Computed values

SrTaNb<sub>2</sub>O<sub>6</sub> (space group #38); MACE-MPA-0 (machine-learned potential) (remark: without LO-TO splitting); maximum zone-center phonon frequency (no LO-TO splitting) 628 cm^-1
MoReS<sub>4</sub>, 2D slab, +1.5% biaxial strain in its plane; MS2; WF 4.54 eV